Computed values

FrSnSb in #186
functional: r2SCAN+rVV10
Sb quadrupolar coupling constant C<sub>Q</sub> (absolute value): 189 MHz
highest zero-field quadrupole resonance frequency of the Sb nuclei: 56.7 MHz

In<sub>2</sub>S<sub>5</sub> in #15
functional: r2SCAN+rVV10
convex hull distance ΔE<sub>hull</sub>: 81 meV per atom
cohesive energy (E<sub>coh</sub>): 3.42 eV atom⁻¹
D<sub>calc</sub>: 3.87 g/cc

MgIn<sub>6</sub>Br<sub>8</sub> in #148
functional: r2SCAN+rVV10
convex hull distance ΔE<sub>hull</sub>: 45 meV per atom
cohesive energy (E<sub>coh</sub>): 2.86 eV atom⁻¹
D<sub>calc</sub>: 4.56 g/cc

Cs<sub>2</sub>VSeS<sub>2</sub> in #12
functional: HSE06
calculated minimum direct energy gap: 2.17 eV
bandgap calculated with spin–orbit coupling (SOC): 2.04 eV

LaCo5P3 in Cmcm
functional: r2SCAN
ρ × λ (worst axis): 35.8 ×10⁻¹⁶ Ω m²
transport spin polarisation: 66 %

Np<sub>2</sub>NCl<sub>3</sub> in #12, 237Np Mössbauer spectrum
functional: r2SCAN
average Mössbauer isomer shift (IS) referenced to NpAl<sub>2</sub>: 23 mm/s

Ca3EuN2I2 in Pm
functional: r2SCAN shifted to the HSE06 gap
n(0): 2.33
electronic dielectric constant: 5.41
refractive index at 589 nm: 2.57
birefringence in the long-wavelength limit: 0.057
Δn at 589 nm: 0.153
photon energy hν at the 1 per micron onset of direct absorption: 1.72 eV

PrCoIn5 in P4/mmm
functional: r2SCAN
average volume per atom: 23 Å^3/atom